Simulation summary

HfCo2Si2 in I4/mmm was studied in LDA, where its N(E) within ~0.4 eV of EF equals 0.575 states/eV per atom. Within r2SCANh, a Sc_Ba center (site 2 of 2) in W2Ba3O9 in R-3m (1-in-6 replacement) is found to have a calculated largest gap near EF of 2.923 eV, a calculated E_LUMO − E_HOMO of 0.000 eV and a largest local spin magnetic moment μ_spin of 0.278 μB. Within r²SCAN, a Fe_Co center (site 2 of 3) in PtCo4Mn3 in P-4m2 (1-in-16 replacement) (remark: doubtful: the cells may be in different spin or electronic states, so their differences needn't come from the stated change) is found to have a substitution energy of 0.15 eV. Within r²SCAN, SnIn2TeO8 in Cmmm is found to have an a of 6.654 Å, a length of lattice vector b of 6.954 Å and a lattice parameter c of 6.426 Å. Within r2SCAN+SOC, the Ga2CuPdBa(110) surface in P4/nmm (film thickness 10.9 Å) is found to have a N(E) within ~0.2 eV of EF of 0.500 states/eV per atom. Within LDA, a Ta_Ti center in Pt4Ti2HfSb4 in I-42m (1-in-8 replacement) (remark: doubtful) is found to have a total magnetic moment per cell of 0.275 μB and a largest local spin magnetic moment μ_spin of 0.057 μB. Within r²SCAN, the NiPtFe2(100) surface in I-4m2 (film thickness 7.3 Å) is found to have a magnetic moment per atom of 1.84 μB/atom. ZnHg3Cd4S8 in Pm was studied in PET-MAD-S 1.6+D3(BJ) (machine-learned potential), where its modulus of rigidity (Hill average) equals 15.12 GPa, its modulus of elasticity (Hill average) equals 41.91 GPa and its Voigt-Reuss-Hill Poisson ratio ν_VRH equals 0.387.